Calculated properties

r²SCAN predicts that YMn6Ge6 (P6/mmm, #191) has a number of 4d electrons per yttrium atom in filled states of 2.4, an Y 4d-band center vs. EF (occupied states) of -3.08 eV, a number of 3d electrons per manganese atom in filled states of 5.9, a Mn 3d-band center vs. EF (occupied states) of -2.08 eV, a number of 4s electrons per germanium atom in filled states of 1.4 and a Ge 4s-band center vs. EF (occupied states) of -8.96 eV.
r²SCAN gives AgAu14Ge (Amm2, #38) a number of 4d electrons per silver atom in filled states of 9.8, an Ag 4d-band center vs. EF (occupied states) of -4.75 eV, a number of 5d electrons per gold atom in filled states of 9.8, an Au 5d-band center vs. EF (occupied states) of -4.33 eV, a number of 4s electrons per germanium atom in filled states of 1.8 and a Ge 4s-band center vs. EF (occupied states) of -8.18 eV.
r²SCAN predicts that Sr3Mg8Zn3 (Immm, #71) has a number of 3d electrons per zinc atom in filled states of 10 and a Zn 3d-band center vs. EF (occupied states) of -7.29 eV.
r²SCAN gives BaCu3Zn2 (Cmcm, #63) a number of 5p electrons per barium atom in filled states of 6.0, a Ba 5p-band center vs. EF (occupied states) of -13.82 eV, a number of 3d electrons per copper atom in filled states of 9.8, a Cu 3d-band center vs. EF (occupied states) of -3.06 eV, a number of 3d electrons per zinc atom in filled states of 10 and a Zn 3d-band center vs. EF (occupied states) of -7.48 eV.
r²SCAN gives Sr2Ag5Al5 (Amm2, #38) a number of 4d electrons per silver atom in filled states of 9.8, an Ag 4d-band center vs. EF (occupied states) of -5.52 eV, a number of 3p electrons per aluminum atom in filled states of 2.7 and an Al 3p-band center vs. EF (occupied states) of -3.11 eV.
r²SCAN predicts that Y2Ru2In3 (C2/m, #12) has a number of 4d electrons per yttrium atom in filled states of 1.9, an Y 4d-band center vs. EF (occupied states) of -2.12 eV, a number of 4d electrons per ruthenium atom in filled states of 7.6, a Ru 4d-band center vs. EF (occupied states) of -1.64 eV, a number of 5s electrons per indium atom in filled states of 1.1 and an In 5s-band center vs. EF (occupied states) of -6.05 eV.
r²SCAN predicts that Sr3Ir2As4 (C2/m, #12) has a number of 5d electrons per iridium atom in filled states of 8.0, an Ir 5d-band center vs. EF (occupied states) of -3.33 eV, a number of 4s electrons per arsenic atom in filled states of 1.7, an As 4s-band center vs. EF (occupied states) of -11.26 eV, a number of 4p electrons per arsenic atom in filled states of 4.0 and an As 4p-band center vs. EF (occupied states) of -3.24 eV.
r²SCAN gives BiSnSbO6 (P312, #149) a number of 2p electrons per oxygen atom in filled states of 5.0 and an oxygen 2p band centre (filled states only, valence band top at zero) of -2.96 eV.
r2SCAN+rVV10 gives RbLiHg2Cl6 (R-3, #148) a number of 4p electrons per rubidium atom in filled states of 6.0, a rubidium 4p band centre (filled states only, valence band top at zero) of -8.87 eV, a number of 5d electrons per mercury atom in filled states of 10, a mercury 5d band centre (filled states only, valence band top at zero) of -5.03 eV, a number of 3p electrons per chlorine atom in filled states of 5.6 and a chlorine 3p band centre (filled states only, valence band top at zero) of -1.51 eV.
r²SCAN predicts that La2Au3Al6 (P-62m) has a number of 5d electrons per lanthanum atom in filled states of 2.2, a La 5d-band center vs. EF (occupied states) of -2.35 eV, a number of 4f electrons per lanthanum atom in filled states of 0.2, a La 4f-band center vs. EF (occupied states) of -1.85 eV, a number of 5d electrons per gold atom in filled states of 9.5 and an Au 5d-band center vs. EF (occupied states) of -5.52 eV.
r²SCAN gives Eu2Pt3Si5 (Ibam) a number of 5d electrons per europium atom in filled states of 2.1, a Eu 5d-band center vs. EF (occupied states) of -3.64 eV, a number of 4f electrons per europium atom in filled states of 6.7, a Eu 4f-band center vs. EF (occupied states) of -0.39 eV, a number of 5d electrons per platinum atom in filled states of 8.9 and a Pt 5d-band center vs. EF (occupied states) of -4.51 eV.
r2SCAN+rVV10 predicts that MgGeTe2 (R-3m, #166) has a number of 4s electrons per germanium atom in filled states of 1.9, a germanium 4s band centre (filled states only, valence band top at zero) of -7.31 eV, a number of 4p electrons per germanium atom in filled states of 2.0, a number of 5s electrons per tellurium atom in filled states of 1.8, a tellurium 5s band centre (filled states only, valence band top at zero) of -11.34 eV and a number of 5p electrons per tellurium atom in filled states of 4.7.
r2SCAN+U+rVV10 predicts that MnAl2I2Cl6 (C2/m, #12) has a number of 3d electrons per manganese atom in filled states of 5.2, a manganese 3d band centre (filled states only, valence band top at zero) of -3.25 eV, a number of 3p electrons per aluminum atom in filled states of 1.5, a number of 5p electrons per iodine atom in filled states of 5.3, an iodine 5p band centre (filled states only, valence band top at zero) of -1.13 eV and a number of 3p electrons per chlorine atom in filled states of 5.5.
r²SCAN predicts that NiIrGaAl (P4mm) has a number of 4p electrons per gallium atom in filled states of 2.3, a Ga 4p-band center vs. EF (occupied states) of -5.11 eV, a number of 3p electrons per aluminum atom in filled states of 2.2 and an Al 3p-band center vs. EF (occupied states) of -5.09 eV.
r2SCAN+rVV10 predicts that C4H14N2O6P2Zn2 (P21/c, #14) has a number of 2p electrons per carbon atom in filled states of 3.0, a carbon 2p band centre (filled states only, valence band top at zero) of -4.03 eV, a number of 3p electrons per phosphorus atom in filled states of 1.4, a phosphorus 3p band centre (filled states only, valence band top at zero) of -5.11 eV, a number of 2p electrons per oxygen atom in filled states of 5.1 and an oxygen 2p band centre (filled states only, valence band top at zero) of -2.57 eV.
r2SCAN+U gives NiIn2TiO6 (R3) a number of 3d electrons per titanium atom in filled states of 1.9, a titanium 3d band centre (filled states only, valence band top at zero) of -3.29 eV, a number of 2p electrons per oxygen atom in filled states of 5.0 and an oxygen 2p band centre (filled states only, valence band top at zero) of -2.46 eV.